Simulation summary

diffusion of the substitutional Ti–V_Al complex along the [1-10]-axis Σ3 (111) symmetric tilt grain boundary of IrAl (CsCl type) / r²SCAN (remark: not checked against measurements) / segregation energy from the same defect in bulk IrAl (negative if bound): 0.87 eV